Calculated properties

crystal & space group & system & theory & result \\
\hline
RhPt3 & Pm-3m & - & RPA@r²SCAN & heat of formation -0.02 eV per atom \\
Ti₂SiGeO₈ & No. 119 & on the lattice of Hf2SiGeO8 & HISS & calculated VBM–CBM gap 4.57 eV \\
In₄Al₃NP₆ & No. 160 & on the lattice of Ga4Al3NP6 & hybrid DFT (HSE06) & calculated VBM–CBM gap 0.59 eV \\
Cd₃BeSeTe₃ & No. 25 & - & DFT-PBEsol & polycrystalline shear wave velocity 1.786 km s⁻¹; Debye characteristic temperature from elastic data 193.5 K \\